Task: estimate the r²SCAN result for WMo [Cm].
Answer: heat of formation 0.00 eV per atom

Task: estimate the r²SCAN result for Hf₂CoSi₂ [P4/mbm].
Answer: heat of formation -0.75 eV per atom

Q: What does r²SCAN give for YNi₂Al [R3̄m]?
A: The heat of formation is -0.54 eV per atom.

Q: What does r²SCAN+rVV10 give for C₇H₄CuNS₂ [I4̄]?
A: The heat of formation is 0.04 eV per atom.

Q: What does r²SCAN give for Ti3WC4 [R-3m]?
A: The heat of formation is -0.75 eV per atom.

Task: estimate the r²SCAN result for ErNiGa₂ [Cmcm].
Answer: heat of formation -0.71 eV per atom

Task: estimate the r²SCAN result for Pt₃Si [Pnma].
Answer: heat of formation -0.53 eV per atom
As measured, Pt3Si (phase not stated) has a formation enthalpy of -210.9 kJ/mol, or -0.5464 eV/atom.

Task: estimate the r²SCAN result for AlIrF6 [R-3].
Answer: heat of formation -2.66 eV per atom

Q: What does r²SCAN give for K₄PuF₁₀ [I4/m]?
A: The heat of formation is -3.04 eV per atom.

Task: estimate the r²SCAN+rVV10 result for Tl₃Pr₃HfS₈ [R3̄m].
Answer: heat of formation -1.67 eV per atom

Q: What does r²SCAN+rVV10 give for C₁₈H₁₀FeN₆Ni [Pnnm]?
A: The heat of formation is 0.19 eV per atom.

Q: What does r²SCAN give for Hf3NiPd2Al3 [P-62m]?
A: The heat of formation is -0.73 eV per atom.

Task: estimate the r²SCAN+rVV10 result for FrFeTe₂ [Immm].
Answer: heat of formation -0.64 eV per atom

Q: What does r²SCAN give for Co₇NiP₄ [Pm]?
A: The heat of formation is -0.43 eV per atom.

Q: What does r²SCAN+rVV10 give for C₆H₂₄N₄O₈ [P1̄]?
A: The heat of formation is -0.55 eV per atom.

Q: What does r²SCAN give for Zr2AsPS2 [Imm2]?
A: The heat of formation is -1.44 eV per atom.